Relaxed structures from a DFT study of the gas-phase ligand exchange HfH2(CH3O)2 + BH3 → HfH3(CH3O) + BH2OCH3

They can include metastable forms and fragments. Learned potentials proposed many of the starting structures.

The reactants' complex (1 B, 2 C, 11 H, 1 Hf and 2 O atoms, singlet), relaxed in ωB97X-D3(BJ):
17
pbc="F F F"
Hf -0.331 -0.298 0.494
C -0.845 -1.315 -2.606
H -1.156 -2.371 -2.659
H 0.087 -1.194 -3.186
H -1.63 -0.695 -3.07
O -0.646 -0.937 -1.273
C 2.864 0.415 0.931
H 3.384 0.34 -0.04
H 3.357 -0.263 1.646
H 2.962 1.449 1.303
O 1.514 0.071 0.793
H -0.714 -1.744 1.598
H -2.406 0.328 0.836
B -1.81 1.342 1.24
H -1.054 1.674 0.286
H -1.039 0.967 2.141
H -2.535 2.231 1.565

An intermediate (1 B, 2 C, 11 H, 1 Hf and 2 O atoms, singlet), relaxed in ωB97X-D3(BJ):
17
pbc="F F F"
Hf -0.442 0.732 0.652
C -1.69 -1.978 -0.526
H -0.657 -2.36 -0.446
H -2.264 -2.299 0.353
H -2.146 -2.377 -1.445
O -1.703 -0.555 -0.573
C 2.761 1.167 1.202
H 3.091 2.215 1.295
H 3.25 0.721 0.32
H 3.083 0.617 2.101
O 1.367 1.113 1.074
H -1.317 2.342 0.924
H -0.898 -0.4 2.065
B -0.823 0.097 -1.616
H -0.95 -0.265 -2.749
H -1.027 1.314 -1.433
H 0.365 -0.082 -1.197
